## MgSbO₂Cl in P2₁/m, No. 11
r²SCAN+rVV10 shifted to the HSE06 gap results
static refractive index n(0): 2.02
high-frequency dielectric constant: 4.08
refractive index at 589 nm: 2.07
long-wavelength Δn: 0.113
birefringence Δn at 589 nm: 0.127
V-number: 26

## Li2MgGeO4 in Pmn21
r²SCAN shifted to the HSE06 gap results
static refractive index n(0): 1.65
high-frequency dielectric constant: 2.73
refractive index at 589 nm: 1.67
long-wavelength Δn: 0.006
birefringence Δn at 589 nm: 0.007
V-number: 53